Computed values

formula & space group & case & method & remark & result \\
\hline
(101) face of alpha-cristobalite SiO$_2$ with 2.4 O-bound trimethylsilyl groups and 2.4 OH groups per square nanometre & - & N atom (in a molecule with no bond to the surface; bonded to 2 C and W; one of 2 alike) of intact adsorbed W(NtBu)2(NMe2)2, θ = 0.61 nm⁻² & r2SCAN on r2SCAN+rVV10 geometries & one of several forms of this termination & Bader atomic charge q(N) in the electronic ground state -1.26 e; Bader charge on N in the core-hole state, including the charge of the hole -1.19 e; core-hole-induced increase in the adsorbate's Bader electron count (overestimates CT) 0.05; spread of initial-state N 1s binding-energy shifts over like sites (maximum minus minimum) 0.11 eV \\
monoclinic ZrO2 & P21/c & Ga on Zr's site, charge +2, spin 3/2, about C1 symmetry, nucleus: O with 2 Zr at 2.05 to 2.11 Å and 1 O at 2.30 Å, 3.07 Å from the atom with the most spin & HSE06 & a lower, rearranged state exists & ¹⁷O isotropic hyperfine coupling constant -16.0 MHz; anisotropic part b of the ¹⁷O hyperfine interaction (A∥ = a$_{iso}$ + 2b) -33.5 MHz; ¹⁷O quadrupole coupling constant -11.5 MHz; asymmetry parameter of the electric-field-gradient (EFG) tensor 0.24; Voronoi atomic spin population ρ 0.646 electrons; s-projected spin magnetization within the atom's PAW sphere 0.011 electrons \\
diamond (carbon) & - & substitutional iron, lowest formation energy configuration for each q & DD-r2SCAN & - & relaxation volume at charge -1, Fermi level at the top of the valence band 8.7 Å^3; V$_{rel}$ (q = -1, E$_F$ = CBM) 7.8 Å^3; change in formation energy per unit tensile biaxial strain in the (001) plane for charge state -1 with the Fermi level at the valence band maximum -453 meV/%; dE_f/dε for uniaxial stress ∥ [110] (ε > 0 in tension, q = -1, E$_F$ = E$_{VBM}$, min. over orientations) -263 meV/%; max ∂E$_{form}$/∂ε for [110] uniaxial stress, tension positive, maximum taken over orientations, charge state q = -1, ε$_F$ = VBM -185 meV/% \\
Ca-doped, O-deficient tetragonal Hf$_{0.5}$Zr$_{0.5}$O$_2$ (P42/nmc) with Ca on 6.25% of cation sites and compensating vacancies on 3.12% of O sites & - & in-plane cell vectors of the polar phase's (111) plane scaled by 0% biaxial strain, own orientation of lowest energy, one special quasi-random Hf$_{15}$Zr$_{15}$Ca$_2$O$_{62}$ cell & PBEsol & the same calculation in r2SCAN+rVV10 missed its lab check; the tetragonal cell is distorted, and is tetragonal only on average & total energy relative to the ferroelectric orthorhombic (Pca2_1) film -14.3 meV per formula unit \\
a single Mn adatom on Ta(110) under 3% of biaxial compression & - & - & PBEsol & the same calculation in r2SCAN+rVV10 missed its lab check on metal adatoms & adsorption energy referenced to the isolated gas-phase atom (negative if bound) -3.805 eV \\
zinc-blende GeSi & - & boron-fluorine pair ($\mathrm{B_{Ge}}$–$\mathrm{F_{i}}$), an ordered alloy, charge -1, spin 1/2, about Cs symmetry, nucleus: Si with 4 Ge at 2.36 to 2.41 Å, 2.36 Å from the atom with the most spin, mean of 2 alike & r2SCAN on HSE06 geometries & this charge is never the stable one; probably depends on the cell's size; the isotropic part lacks core polarization & ²⁹Si Fermi contact term -78.9 MHz; ²⁹Si dipolar hyperfine coupling T (A∥ = a$_{iso}$ + 2T) -3.08 MHz \\
m-hafnium oxide & - & aluminum-tantalum pair ($\mathrm{Al_{Hf}}$–$\mathrm{Ta_{Hf}}$), charge 0, atom: O with 1 Al at 2.02 Å, 1 Ta at 2.05 Å and 1 Hf at 2.13 Å, 2.0 Å from the defect & r²SCAN & - & ground-state q$_{Bader}$(O) -1.35 e; Bader charge difference Δq of O (defective minus pristine crystal) -0.06 e \\
atomic I on PtSi(011) (axes b < a < c, Si-terminated) already carrying 6.3 I per square nanometre & - & supercell area of 1.58 nm² & rev-vdW-DF2 & the surface itself rearranges & q$_{Bader}$(ads) -0.14 e; adsorbate-induced work function change -0.03 eV; maximum harmonic vibrational wavenumber of the adsorbate 124 cm-1 \\
pristine Ir(111) & - & ordered monolayer of the thiol C6H5F9S (R-SH → RS* + ½ H2, R = 1H,1H,2H,2H-perfluorohexyl), coverage 3.14 molecules nm⁻², 2 per surface cell & rev-vdW-DF2 & - & total number of gauche linkages in the tails 0 per cell; mean count of surface attachment bonds 3 per molecule; average length of the bonds between the molecule's sulfur and surface iridium 2.55 Å \\
Au(111) + 4.6 F/nm² (adsorbed on the bare surface) & - & 0.87 nm² supercell & r2SCAN+rVV10 & from a provisional projection & baseline mean ICOHP per surviving Au–Au back bond, prior to modification, surface Au that goes on to bond 1 added F -0.68 eV; post-modification mean ICOHP of surviving Au-Au back bonds at surface Au bonded to 1 added F -0.67 eV \\
Zn/Hf co-substituted AlN in the layered hexagonal phase, kept flat, with cation-site fractions of 8.33% and 8.33%, respectively & - & +1% biaxial strain relative to the wurtzite phase's (0001) plane, one Al$_{40}$Zn$_4$Hf$_4$N$_{48}$ SQS cell & r²SCAN & not checked against measurements & unit-cell edge length a 3.197 Å; c 4.484 Å \\
wurtzite ZnO & P63mc & Al on Zn's site next to N on O's site, in its lowest form at each charge & DD-r2SCAN & not checked against measurements & minimum principal component of the elastic dipole tensor for q = 0 (positive = expansive) -3.4 eV; intermediate eigenvalue of the elastic dipole tensor in charge state 0 (positive for lattice expansion) -3.2 eV; largest principal value of the elastic dipole tensor in charge state 0 (positive for lattice expansion) -3.0 eV \\
adsorbed Rh(C$_2$H$_4$)$_2$(acac) on rhodium (111) carrying 5.7 NH/nm² & - & 1.57 nm² cell, acac: acetylacetonate & RPBE//rev-vdW-DF2 & the same calculation in rev-vdW-DF2 missed its lab check on clean surfaces; it may split as it lands; it binds differently on the clean surface & coverage-induced change in adsorption energy from the clean surface (positive if weaker) -0.08 eV \\
amorphous InGaZnO$_4$ surface with 6.9 OH groups per nm² & - & band of the O-H stretch of weakly hydrogen-bonded OH bonded to Ga and W (one mode per cell) at the reacting site before the step O-H* + O-WF5* → (O)2WF4* + HF (earlier: WF6 binds at O-H and loses F as HF), 1.2 nm² surface cell & rev-vdW-DF2 & not checked against measurements; one small patch, and a learned potential made the glass & per-cell infrared absorption intensity for light polarized normal to the surface 53 km/mol \\
aqueous cleavage of the Si-O bond of Si(CH$_2$CH$_2$CF$_3$)(OH)$_2$-OSiH$_3$ (a cluster model of a low-k film or a silane's monolayer) by water (helped by H$_3$PO$_4$) & - & 3 added explicit waters, c(etchant) = 1 mol/L, along the associative path & ωB97M-V/SMD//B3LYP-D4 & this method missed its lab check; in ωB97M-V/SMD it lies below a neighboring minimum, so is no barrier from that side & Gibbs free energy change at 25 °C from the separated reactants to transition state 1 (Si-O bond-forming step) 73.3 kJ/mol; Gibbs energy ΔG of transition state 2 (transfer of hydrogen) relative to the infinitely separated reactants at 25 °C 91.0 kJ/mol \\
Ga vacancy with added H near the interface of amorphous SiO2 on β-Ga2O3(-201) & - & 2.5 Å into β-Ga$_2$O$_3$ from interface 1 & HISS & one site in one model; includes a wider rearrangement of the stack; the same calculation in HSE06 missed its lab check & (+2/+1) charge-state transition level above the valence-band edge of β-Ga$_2$O$_3$ 1.93 eV; (+1/0) charge-state transition level above the valence-band edge of β-Ga$_2$O$_3$ 1.99 eV; (0/-2) charge-state transition level above the valence-band edge of β-Ga$_2$O$_3$ 2.94 eV \\
HfZrO4 & Pc & La on Hf's site next to Y on Hf's site, polar orthorhombic phase, Hf and Zr in alternate (001) planes, charge -1, spin 1/2, about C1 symmetry, nucleus: O with 2 Hf at 2.05 to 2.14 Å and 1 Zr at 2.16 Å, 4.58 Å from the atom with the most spin & DD-PBE0 on HSE06 geometries & this charge is never the stable one & ¹⁷O isotropic hyperfine coupling constant -3.70 MHz; anisotropic part b of the ¹⁷O hyperfine interaction (A∥ = a$_{iso}$ + 2b) -4.35 MHz; ¹⁷O quadrupole coupling constant 1.53 MHz; Voronoi atomic spin population ρ 0.025 electrons \\
hexagonal lanthanum oxide & P$\bar{3}$m1, trigonal & substitutional germanium impurity at the lanthanum site, spin-polarized, total moment 0 μB at charge state -1 and 1 μB at charge state -2 & HISS & one charge is never the lowest (negative U); the host also self-traps holes; such values missed their lab check & vertical emission energy for radiative capture of a hole by the defect in charge state -2 3.31 eV \\
a-InZnO (In:Zn = 5:1) & - & In atom (neighbours O at 2.10, 2.15, 2.20 and 2.20 Å; H at 1.82 Å; nearest metal Zn at 3.28 Å; 1.82 Å from the defect) at an O vacancy holding two H (charge 0; as two H on metals; the missing O was bonded to 3 In; nearest metals In at 1.8 Å, In at 2.3 Å, In at 2.4 Å, In at 3.1 Å and In at 3.3 Å) & HSE06 ΔSCF on r2SCAN geometries & not checked against measurements; a learned potential made the glass & In 3d BE shift vs. mean In BE of the defect-free film 0.40 eV \\
Si dangling bond (backed by three C) with added OH near the interface of Al2O3 on 4H-SiC(0001) & - & 4H-SiC(0001) Si-face/Al$_2$O$_3$, interface no. 1, 0.9 Å on the semiconductor side & r²SCAN & one site in one model; its depth differs with its charge; this method missed its lab check & length of the O-H bond, charge 0 0.971 Å; harmonic-approximation O-H stretch wavenumber ν̃ at q = 0 3673 cm-1; anharmonic ν̃(O–H) stretch, charge state 0 3489 cm-1; harmonic O-D stretch wavenumber at charge state 0 2674 cm-1; anharmonic O–D stretching-mode wavenumber (q = 0) 2576 cm-1 \\
F diffusion along the coincidence interface of Mo(110) with Si-terminated 3C-SiC(111) & - & coincidence-site match of 6:5 surface cells, θ = 19.5°, SiC strain 2.3%, 0.2% & r²SCAN & this method missed its lab check; an idealized interface & energy change on segregation from the lowest-energy site in bulk Mo (negative if energetically favourable) -2.75 eV \\
on-surface decomposition of Al(N(CH$_3$)$_2$)3Cl* to Al(N(CH$_3$)$_2$)3* and Cl* on D0₂₃ ZrAl$_3$(110) with Al termination & - & - & RPBE//rev-vdW-DF2 & this method puts whole depositions too far uphill & reaction energy relative to isolated adsorbed species, without coadsorbate interactions -0.61 eV \\
Si3N4 on the polar faces of Al0.25Ga0.75N & - & Ga atom (bonded to 3 N at 1.95 to 1.97 Å; 1.7 Å from the defect's centre; 0.6 Å into the Al0.25Ga0.75N from the interface at the metal face (0001) of Al0.25Ga0.75N) at an N vacancy (charge +1; 1.2 Å into the amorphous Si3N4 from the interface at the metal face (0001) of Al0.25Ga0.75N) in a stack & PBEsol ΔSCF on HSE06 geometries & atoms' shifts narrowly missed their lab check; one small model of the interface & change in the same atom's Ga 2p binding energy on introducing the defect 0.64 eV; Ga 2p initial-state shift referenced to the same atom without the defect 0.98 eV; core-hole screening contribution to the Ga 2p shift with respect to the same atom in the absence of the defect -0.34 eV \\
subsurface S migration toward the (10$\bar{1}$0) surface of Ru & - & 1.4 S/nm², subsurface (2.15–4.3 Å) → surface, most stable sites & rev-vdW-DF2 & not checked against measurements; metastable, as a structure with a displaced host atom lies lower; the saddle leads to a state with a displaced host atom; not the effective barrier, as the route passes a lower minimum that would trap the atom & transition-state energy relative to the initial state, excluding zero-point energy 0.09 eV \\
a-GaZnO (Ga:Zn = 2:1) & - & Zn atom (bonded to 4 O; 3.98 Å from the defect) at an O vacancy (charge 0; the missing O was bonded to 3 Ga; nearest metals Ga at 1.3 Å, Ga at 1.8 Å, Ga at 2.9 Å, Zn at 3.4 Å and Ga at 3.5 Å) & r²SCAN & such values missed their lab check; a learned potential made the glass; includes a lasting rearrangement of the glass; the sign means little, as η is near 1 & ⁶⁷Zn C_Q 23.9 MHz; EFG tensor asymmetry 1 \\
reactant complex of the gas-phase silylation Cu(dmap)2 + SiH2Cl2 → Cu(SiHCl2)(dmap) + Hdmap & - & doublet; Hdmap: 1-dimethylamino-2-propanol, dmap: 1-dimethylamino-2-propoxide & ωB97X-D3(BJ) & - & entropy minus the summed entropies of the isolated reactants, all at 1 bar and 298 K -186.6 J/(mol K); Cu–Cl distance for the extra bond between the two reactants 2.61 Å; bond order (Mayer) of the additional Cu···Cl bonding interaction between the reactants 0.27; O–Si distance for the extra bond between the two reactants 1.90 Å; bond order (Mayer) of the additional O···Si bonding interaction between the reactants 0.56; Hirshfeld partial charge summed over the first reactant's atoms 0.33 e \\
hydroxylated (111) surface of bixbyite-type In$_2$O$_3$, bearing 3.4 bridging OH groups per square nanometre & - & reaction OH* + H2S → SH* + H2O (surface group's replacement), 1.78 nm² supercell & r2SCAN+rVV10 & the saddle may be that of another motion & zero-point correction to the reaction barrier measured from an intermediate state 0.03 eV; change in the transition-state energy on including ZPE, versus separated reactants 0.06 eV \\
SnS-type monolayer of SiGeSe$_2$ (Si and Se above, Ge and Se below) & - & lowest-energy configuration from a 2 × 2 cell search at the polar-phase lattice constants, P1 & r2SCAN+rVV10 & not checked against measurements; the gap closes away from the polar form, so it's sensitive to the k-mesh; only roughly relaxed, and may have returned to the polar or another known form & energy difference ΔE relative to the polar phase -85.00 meV per 4-atom cell \\
short-circuited capacitor of tetragonal P42/nmc HfO$_2$(100) with Ta-terminated TaN(111) electrodes & - & 8 cation planes thick, clamped to the polar phase's lattice, pseudocubic indices, fourfold axis in the plane along the polar phase's long axis, rock-salt TaN strained to fit the film, abrupt single-domain model, at the wider of its two interfaces & r2SCAN+rVV10 & not checked against measurements; an electrode reconstructed; the film reconstructed here & out-of-plane separation Δz between the film's outermost cations and the electrode's terminating plane 2.67 Å; electrode rumpling (first atomic layer) 0.21 Å; Bader charge summed over the near half of the electrode, per interface area 4.67 e/nm²; mean O Bader charge (outermost O sites of the film) -1.34 e; maximum height of the film's O atoms above its outermost cation plane 1.47 Å \\
CH$_3$N(CH$_3$)CH$_2$CH$_2$N adsorbed on the Al-terminated Ni$_2$Al$_3$(10$\bar{1}$1) surface & - & - & rev-vdW-DF2 & - & q$_{Bader}$(ads) -1.78 e; adsorption-induced work function change at a coverage of one adsorbate per 1.21 nm² -0.87 eV; maximum harmonic vibrational wavenumber of the adsorbate 3024 cm-1 \\
a-InZnO (In:Zn = 1:2) & - & O atom (bonded to 2 In and 2 Zn; 3.07 Å from the defect) at an O vacancy holding one H (charge -1; as H on metal; the missing O was bonded to 5 Zn; nearest metals Zn at 1.8 Å, Zn at 1.9 Å, Zn at 2.1 Å, Zn at 2.2 Å and Zn at 2.3 Å) & LAK on r2SCAN geometries & such values missed their lab check; a learned potential made the glass; it may ionize in a larger cell; metals trap two of the electrons, and in HSE06 such forms are almost never as stable as charge +1 & C_Q (e²qQ/h) of ¹⁷O -2.31 MHz \\
bare r-GeO$_2$(110) (r = rutile) & - & reaction Ge* + WF6(g) → [1 W in Ge's place, with 2 F adsorbed]* + GeF4(g) at a top Ge atom (originally bonded to 5 O), 1.43 nm² supercell & r2SCAN+rVV10 & not checked against measurements; sensitive to the slab's thickness & conversion reaction energy -0.73 eV \\